## oxygen interstitial (O_i) in a-In-Ga-Zn-O with In:Ga:Zn = 2:3:1
DD-PBE0 results
remark: a learned potential made the glass; not checked against measurements, and a related check on crystals missed
std. dev. of the charge-state transition level ε(0/-2) over sites: 0.24 eV
width (standard deviation) of the distribution over sites of VBM-referenced (0/-2) transition levels: 0.25 eV

## low-density non-crystalline InGaZnO4 (mass density 5.53 g/cm³), O atom (neighbours Ga at 1.85 Å (which has 3 O), Zn at 1.94 Å (4 O), In at 2.12 Å (6 O); 2.89 Å from the defect) at an O vacancy (charge 0; the missing O was bonded to 1 In, 1 Ga and 1 Zn; nearest metals Ga at 1.6 Å, In at 1.8 Å, Zn at 1.9 Å, Zn at 3.1 Å and Zn at 3.1 Å), broadened by 1 eV, energy scale aligned to the experimental peak of ZnO
LAK with a full core hole on r2SCAN geometries results
remark: such values missed their lab check; a learned potential made the glass; includes a lasting rearrangement of the glass
O K-edge absorption onset at a cross section of 0.25 Mb: 531.56 eV
O K-edge absorption centroid position in the 528–548 eV window: 538.60 eV
E_peak (O K-edge XAS, peak 1 of 4): 533.2 eV
E_peak (O K-edge XAS, 2nd of 4 peaks): 535.8 eV
hν at O K-edge XAS peak 3 of 4: 540.2 eV
X-ray absorption peak energy Ep (O K edge, 4th of 4 peaks): 544.4 eV

## aqueous cleavage of the Ge-O bond of GeH2(SiH3)-OH (a cluster model of SiGe) by OH⁻, 3 extra explicit H2O, [etchant] = 1 M, associative pathway
LC-ωPBE-D3(BJ)/SMD//B3LYP-D4 results
remark: this method missed its lab check
activation free energy at 25 °C (largest rise from the reactants or any earlier minimum): 43.9 kJ/mol
log10 of the per-bond transition state theory rate in s⁻¹ at 25 °C in 1 M etchant: 5.1

## Si(100)-(2×1):H,OH with one of each on every dimer and all OH along the same edge of the row, surface Si atom (bonded to O and 2 Si, and to F of the adsorbate; 1.5 Å below the adsorbate-free surface's top heavy atom) beside reacted XeF2 (split into Xe (with no bond to the surface) and 2 × F (on Si)), surface concentration Γ = 0.85 nm⁻²
HSE06 ΔSCF on r2SCAN+rVV10 geometries results
remark: its lab check passed, but had no case like this; other products may be lower
BE(Si 2p3/2) relative to E_vac of the surface prior to adsorption (single-line experimental calibration): 105.74 eV
Si 2p3/2 BE shift from the substrate signal: 2.06 eV

## monoclinic hafnium(IV) oxide, nearest-neighbor C_O–C_O pair, charge +2, on the O site with 3 Hf at 2.04 to 2.14 Å, atom: C with 1 C at 1.25 Å and 3 Hf at 2.35 to 2.69 Å, part of the defect
r2SCAN ΔSCF results
remark: such values missed their lab check
C 1s BE shift referenced to the C_i defect with charge +4: -7.95 eV
initial-state C 1s binding-energy shift with respect to the C interstitial with charge +4: -7.06 eV
core-hole screening contribution to the C 1s binding-energy shift with respect to the carbon interstitial with charge +4: -0.89 eV

## gaseous AlCl(OEt), name: chloro(ethoxo)aluminium
ωB97X-D3(BJ) results
Hirshfeld charge q(Al): 0.47 e
Hirshfeld charge q(Cl): -0.22 e
Hirshfeld charge of the OEt ligand: -0.24 e
Al Hirshfeld spin population: 0.84
Cl Hirshfeld spin population: 0.10
Hirshfeld (stockholder) spin population on the OCH₂CH₃ ligand: 0.06

## bare (100)-oriented germanium surface with asymmetric dimers in a primitive (2×2) pattern, C atom (bonded to 3 H and N; one of 2 alike) of intact adsorbed SiMe3(NMe2), surface concentration Γ = 0.78 nm⁻²
r2SCAN ΔSCF on r2SCAN+rVV10 geometries results
remark: its lab check passed, but had no case like this
BE(C 1s) relative to E_vac of the surface prior to adsorption (single-line experimental calibration): 290.68 eV

## rock-salt MgO with 4 Be for Mg in 16 formula units, one quasi-random cell, (001) film clamped to the lattice of TiN, space group P1, pseudocubic axes a ≤ b, single domain at 0 K and fixed strain
PBEsol results
remark: not checked against measurements; r2SCAN+rVV10 misses the rise in permittivity seen in real (Be,Mg)O films
cross-plane relative permittivity εr from the D–E chord between ±1 MV/cm: 10.0
electric-field-induced polarisation normal to the film plane at 1 MV/cm: 0.80 μC cm⁻²
out-of-plane energy storage density at 1 MV/cm: 0.40 J/cm³

## an isolated pair of neutral B and La atoms, lowest electronic state found, relative to the separate atoms
scalar-relativistic PBE0 results
remark: not checked against measurements
interaction energy at a separation of 0.15 Å: 9259.3 eV
interaction energy at a separation of 0.2 Å: 5345.4 eV
interaction energy at a separation of 0.25 Å: 3305.9 eV
interaction energy at a separation of 0.3 Å: 2174.4 eV
interaction energy at a separation of 0.35 Å: 1510.3 eV
interaction energy at a separation of 0.4 Å: 1090.7 eV

## the reaction cyclo[CH2CH2CH2CH2CH2]* → cyclo[CH2CH2CH2CH2CH]* + H* on Si-terminated NiSi2(111)
r2SCAN+rVV10//rev-vdW-DF2 results
remark: not checked against measurements
reaction energy relative to isolated adsorbed species, without coadsorbate interactions: -0.66 eV

## α-quartz silicon(IV) oxide (P3_221), V_Si, total magnetic moment 0 μB for q = 0 and 1 μB for q = -1, metastable configuration at q = -1
HISS results
remark: a lower electronic state was found; one charge is never the lowest (negative U); such values missed their lab check
vertical photoionisation energy for electron release from charge state -1: 8.15 eV
vertical transition energy for radiative hole capture, initial charge state -1: 0.83 eV

## CrB-type vanadium monoboride (Cmcm), r²SCAN geometry, c < a < b setting
r2SCAN + Boltzmann transport with a constant relaxation time results
remark: this method missed its lab check on Hall coefficients for a constant mean free path
low-field ordinary Hall constant at 295 K for a field applied along the a direction (positive if hole-like): -6.57 ×10⁻¹⁰ m³/C
ordinary RH at 295 K (H ∥ b, low-field limit, negative if electron-like): -3.32 ×10⁻¹⁰ m³/C
ordinary weak-field Hall coefficient at 295 K with the field along the c axis (negative for electron-like carriers): -10.2 ×10⁻¹⁰ m³/C
ordinary RH at 295 K (low-field limit, directional average, negative if electron-like): -6.68 ×10⁻¹⁰ m³/C

## tetragonal Ta2Se (P4/nmm), r2SCAN-relaxed structure
r2SCAN + SOC results
remark: without dispersion, so weakly bound layers or chains may lie too far apart
⟨vF⟩: 2.38 ×10⁵ m/s

## gas-phase dissociative electron attachment e⁻ + MoCp(OMe) → MoCp + OCH3⁻
B2GP-PLYP-D3(BJ)//ωB97X-D3(BJ) results
remark: not checked against measurements
thermodynamic threshold energy at 0 K: 3.63 eV

## beta-trisilicon tetranitride (P6_3/m), Ti_Si, charge -2, spin 1, about Cs symmetry, nucleus: Ti with 5 N at 1.96 to 2.67 Å, part of the defect and with the most spin
DD-PBE0 on HSE06 geometries results
remark: transition-metal guests' couplings missed their lab check; much of the isotropic part may be the PAW potential's error; the orbital term is left out, and may be large
⁴⁷Ti isotropic hyperfine coupling constant: 29.9 MHz

## rutile TiO2 codoped with 2 Ga_Ti and 2 Ta_Ti per 8 f.u., minimum-energy configuration among those examined, no residual stress, sp. gr. Cm
r2SCAN+rVV10 results
remark: not checked against measurements
Ti-site ECoN: 5.8
maximum displacement d_max of Ti from its ideal site: 0.14 Å
avg. bond distance for Ga: 1.983 Å
shortest nearest-neighbour bond length at Ga sites: 1.941 Å
Ga-site ECoN: 5.9
maximum displacement d_max of Ga from its ideal site: 0.05 Å

## Mn + Pt system (two neutral atoms in free space), lowest potential curve found, separated-atom asymptote set to zero
scalar-relativistic MP2 results
remark: not checked against measurements; lacks spin-orbit coupling, which matters here; less sure, as one determinant describes the pair poorly
interaction energy at a separation of 1.8 Å: 0.681 eV
interaction energy at a separation of 2 Å: -1.714 eV

## gaseous Ti(OtBu)4
PBE0-D3(BJ) results
shortest Ti-O bond length (center to ligand): 1.784 Å
largest Ti-O separation between central Ti and a ligand O: 1.801 Å
IAO net atomic charge on the central titanium atom: 1.48 e
QTAIM charge on the central Ti: 2.32 e

## clean Ru(0001), reaction RuO4 → RuO3* + O* at a full inhibitor layer of benzotriazole (bound by benzotriazole → C6H5N3*; 1.9 per nm²), supercell area of 1.57 nm²
rev-vdW-DF2//r2SCAN+rVV10 results
remark: not checked against measurements
reaction energy from the separated reactants to the adsorbed products: -4.22 eV

## cubic wolfram (W) (Im-3m), (110) fault at 50% of the 1/2[1-11] shear displacement, short supercell
RPBE on r2SCAN geometries results
remark: not checked against measurements
generalized stacking-fault energy, γ: 1709 mJ/m²

## chlorine at the Σ13 (510)[001] symmetric tilt boundary of body-centered cubic Mo, 0.76 nm² per solute atom
RPBE results
remark: only its sign in r2SCAN was checked against measurements
Δ(2γ_int) per solute atom in the Rice-Wang model, solute in the as-cleaved position (negative = embrittling): -3.41 eV

## corundum (aluminum(III) oxide), Gd_Al, uncharged
HSE06 (partly with r2SCAN force constants) + T-matrix results
remark: not checked against measurements
frequency of resonant phonon scattering: 2.9 THz

## Cl at the Σ9 (114)[1-10] symmetric tilt grain boundary in fcc Ir, substituting on the most open Ir site, one solute atom per 1.25 nm²
r²SCAN results
remark: this method missed its lab check
solute binding energy relative to a substitutional site in bulk Ir, negative if bound: -2.15 eV

## Al(Me-amd)I2 on the Al/Ni-terminated NiAl(110) surface, Me-amd: N,N'-dimethylacetamidinate
optB88-vdW//rev-vdW-DF2 results
remark: the same calculation in rev-vdW-DF2 missed its lab check on binding energies; some starts fell apart, so it may be short-lived
ΔG_ads (harmonic approximation, 200 °C, 10 Pa): -0.15 eV
ΔG_ads (harmonic approximation, 300 °C, 10 Pa): 0.19 eV
ΔG_ads (harmonic approximation, 400 °C, 10 Pa): 0.53 eV